Computed values

Q: What does DFT-r2SCAN give for Cr on Ga's site in wurtzite GaN [P63mc] (net spin 3 μB at charge 0 and 4 μB at charge -1) (remark: one charge would lose its carrier to a band; such barriers missed their lab check, and real ones can be far lower)?
A: The classical electron capture barrier at charge 0 from the configuration coordinate diagram is 0.38 eV, the E_b (Marcus), electron capture, q = 0 is 0.37 eV and the nonradiative hole capture barrier in the Marcus approximation, charge state -1 before capture is 2.17 eV.